According to r²SCAN+rVV10, Co_2 adsorbed on Si(100)-(2×1) with every dimer terminated as NH2–Si–Si–H and all NH2 ends on the same side of the row (lowest energy found, reactions with the surface allowed) (remark: this method missed its lab check; an atom lies within the surface; it reacts with the surface, and a lower structure may well be missing; the reference is hcp Co, though this method puts fcc lower) has an energy per atom relative to the bulk metal of 1.19 eV.